Calculations on trigonal Zn2Ti3N2 in P-3m1, No. 164 with r2SCAN meta-GGA yield a bulk modulus of 155 GPa.